DFT results

Calculations on the S-doped Cu Σ9(221) grain boundary (small-volume substitutional site) with PET-MAD (a learned potential) yield a grain boundary segregation energy per defect of -0.242 eV, a γGB of 0.673 J/m² and a grain-boundary free volume of 1.03 Å.